Simulation summary

[PET-OMat-S (machine-learned potential)] Ca2SSe (I-42d): elastic stiffness constant C44 = 9.35 GPa, ν_H = 0.434, v_L (polycrystal) = 4.261 km s⁻¹, v_t (polycrystal) = 1.454 km s⁻¹, Debye temperature Θ_D from the average sound velocity = 152.7 K